Calculated properties

crystal  symmetry  system  theory  remark  result
cubic rocksalt (B1) AlN with strontium and hafnium substituting 8.33% and 8.33% of the cations, respectively  -  unstressed, disorder represented by a single Al₄₀Sr₄Hf₄N₄₈ quasirandom cell  PBEsol  not checked against measurements  lattice parameter a 4.232 Å
amorphous CaMgSi2O6  -  reaction Ca-O + NH3 → Ca-NH2 + H-O of one molecule with one Ca-O bond, at one 2.31 Å bond picked for a low transition state and for a low product, with the attacked Ca bonded to 6 O, and the leaving O to 1 Si and 2 Ca at angles of 108° and 132° to the bond, with the molecule beside it, before it reacts  r2SCAN+rVV10  a learned potential made the glass; other bonds change too  Ca–O distance (attacked atom to leaving atom) 2.36 Å; Ca–N distance (attacked atom to the molecule's N) 3.23 Å; r(N_mol···H_transferred) 1.03 Å; r(leaving O···transferred H) 1.64 Å
the reaction Ru(acac)2(CO)2* → Ru(CH3C(O)CC(CH3)O)(acac)(CO)2* + H* on Al-terminated RuAl(100) precovered with 2.5 CH3 per nm²  -  1.61 nm² cell, acac: acetylacetonate  r2SCAN+rVV10//rev-vdW-DF2  the same calculation in rev-vdW-DF2 missed its lab check on clean surfaces' barriers; the barrier may be far too high, as the path may not begin at the reactant's lowest pose; the clean surface was searched harder than the layer  TS energy shift, covered minus clean surface, gas-referenced 0.19 eV
rutile O₂Sn  P4₂/mnm  nickel-for-tin substitution (Ni_{Sn}), charge -2, spin 1, about D2h symmetry, nucleus: O with 2 Sn at 2.01 Å and 1 Ni at 2.08 Å, 2.08 Å from the atom with the most spin, mean of 2 alike  r2SCAN on HSE06 geometries  -  C_Q(¹⁷O) 6.33 MHz; Voronoi spin population of the atom 0.031 electrons
V2N  P-31m  Zn migration by the vacancy mechanism, on V's site, paired with a vacancy of V  optB86b-vdW on r2SCAN geometries  not checked against measurements; a structure wasn't relaxed in its final electronic state; activation energies built on it missed their lab check  migration barrier within the (001) plane 2.64 eV; upper bound on the barrier to 3D long-range migration, E_m 2.79 eV; E_saddle,max (solute hops) − E_min (solute–vacancy pair) 0.53 eV
amorphous multicomponent oxide with In, Ga and Zn cations in a mole ratio of 1:4:1  -  O atom (bonded to 1 In and 2 Zn at 1.91 to 1.99 Å), defect-free, melt-quenched sample 3  r2SCAN with semicore states  such values missed their lab check; a learned potential made the glass  ¹⁷O QCC (C_Q) 5.71 MHz
monoclinic HfO2  P21/c  Sc on Hf's site next to Ta on Hf's site, in its lowest form at each charge  HSEsol  not checked against measurements  defect relaxation volume in charge state -1 at E_F = E_VBM 0.4 Å^3; ΔV_rel (q = -1, E_F = E_C) -1.4 Å^3
OH-terminated α-cristobalite SiO₂(101) with 4.9 OH nm⁻² as single silanols  -  reaction O-GeCl3* + H2O → O-GeCl2(OH)* + HCl (co-reactant's ligand exchange; following O-H* + GeCl4 → O-GeCl3* + HCl; the grafted Ge is bonded to one O of the surface), simulation box cross-sectional area: 1.63 nm2  HSE06-D3(BJ)//r2SCAN+rVV10  -  calculated gap between the highest occupied and lowest unoccupied levels of the unreacted thin slab (surface states included) 6.45 eV; vacuum-referenced highest occupied level of the unreacted slab -9.11 eV; E_LUMO − E_vac of the slab before reaction -2.66 eV; calculated transition-state bandgap of the thin slab with surface states included 5.53 eV; calculated E_gap (thin slab, incl. surface states, after reaction, any gas product removed) 6.83 eV; position of the slab's highest filled level on the vacuum scale following the reaction and release of any volatile product -9.08 eV